Computed values

## interstitial O at the asymmetric 77° grain boundary (9 -5 -4 -3)/(-3 8 -5 -7) in hcp Ru, site ranked 2 of 116 from the most stable by a learned potential, 1.09 solute atoms per nm²
r2SCAN results
remark: not checked against measurements
solute energy relative to that at its most favourable site in bulk Ru (negative values indicate a segregation tendency): -2.33 eV